compound; space group; measured; theory; result
antiperovskite AlCCe3; -; -; r2SCAN; "Raman scattering efficiency of the most intense mode 0 ×10⁻⁹ per cm per sr; total Raman scattering efficiency 0 ×10⁻⁹ per cm per sr"
alpha′-Ag3In; -; -; r2SCAN; "Raman scattering efficiency of the most intense mode 0 ×10⁻⁹ per cm per sr; total Raman scattering efficiency 0 ×10⁻⁹ per cm per sr"
B2 InRh; -; -; r2SCAN; "Raman scattering efficiency of the most intense mode 0 ×10⁻⁹ per cm per sr; total Raman scattering efficiency 0 ×10⁻⁹ per cm per sr"
PrCd; Pm-3m; -; r2SCAN; "Raman scattering efficiency of the most intense mode 0 ×10⁻⁹ per cm per sr; total Raman scattering efficiency 0 ×10⁻⁹ per cm per sr"
GaYb; Pm-3m; -; r2SCAN; "Raman scattering efficiency of the most intense mode 0 ×10⁻⁹ per cm per sr; total Raman scattering efficiency 0 ×10⁻⁹ per cm per sr"
B2 MoW; -; -; r2SCAN; "Raman scattering efficiency of the most intense mode 0 ×10⁻⁹ per cm per sr; total Raman scattering efficiency 0 ×10⁻⁹ per cm per sr"
FeAl; P4/mmm; -; r2SCAN; "Raman scattering efficiency of the most intense mode 0 ×10⁻⁹ per cm per sr; total Raman scattering efficiency 0 ×10⁻⁹ per cm per sr"
B1 PbTe; -; electronic permittivity 32.6 (rock-salt); r2SCAN+rVV10 and r2SCAN; "Raman scattering efficiency of the most intense mode 0 ×10⁻⁹ per cm per sr; total Raman scattering efficiency 0 ×10⁻⁹ per cm per sr; average electronic dielectric constant 23.45"
MnRh; Pm-3m; -; r2SCAN; "Raman scattering efficiency of the most intense mode 0 ×10⁻⁹ per cm per sr; total Raman scattering efficiency 0 ×10⁻⁹ per cm per sr"
CFe3Zn; R-3m; -; r2SCAN; "Raman scattering efficiency of the most intense mode 0 ×10⁻⁹ per cm per sr; total Raman scattering efficiency 0 ×10⁻⁹ per cm per sr"
Mo3W; R-3m; -; r2SCAN; "Raman scattering efficiency of the most intense mode 0 ×10⁻⁹ per cm per sr; total Raman scattering efficiency 0 ×10⁻⁹ per cm per sr"
MgNSc3; Pm-3m; -; r2SCAN; "Raman scattering efficiency of the most intense mode 0 ×10⁻⁹ per cm per sr; total Raman scattering efficiency 0 ×10⁻⁹ per cm per sr"